Simulation summary

r2SCAN+rVV10 gives rhombohedral Mn4P2S (R-3m) a volume of 16.5 Å³ per atom.
r²SCAN gives tetragonal Fe2CoP (I-4) a volume of 11.2 Å³ per atom.
r²SCAN gives NaPb2PdF11 (P1) a volume of 14.8 Å³ per atom.
r²SCAN predicts that Cu3Co2ScO8 (R-3m) has a volume of 10.4 Å³ per atom.
r²SCAN gives triclinic Hg3SO4 (P1) (spin-restricted) a volume of 19.2 Å³ per atom.
r²SCAN predicts that cubic K2LiFeH6 (Fm-3m) has a volume of 11.4 Å³ per atom.
r²SCAN gives hexagonal Zr5OsSb3 (P6_3/mcm) a volume of 21.5 Å³ per atom.
r²SCAN gives monoclinic Rb3KAs2O5 (Cm) a volume of 20.9 Å³ per atom.
r²SCAN predicts that tetragonal CeCoGa5 (P4/mmm) has a volume of 17.6 Å³ per atom.
r²SCAN gives LiCoFeO4 (Cm) a volume of 9.4 Å³ per atom.
r2SCAN+rVV10 predicts that trigonal Ra2SnCl6 (P31m) has a volume of 29.2 Å³ per atom.
r²SCAN gives hexagonal Hf3Mo2Si3 (P6_3/mcm) a volume of 16.5 Å³ per atom.